[DFT (r2SCAN)] Na₂ScSbTe₄ [P2/m], V_Na× defect (site 1 of 2), vs. pure elements, 32 atoms/cell: defect formation enthalpy ΔH_f = 2.19 eV
[DFT (r2SCAN)] La2RhSi3 [P6/mmm], neutral La-on-Rh antisite, 24-atom cell, from the pure elements: defect formation enthalpy ΔH_f = 3.61 eV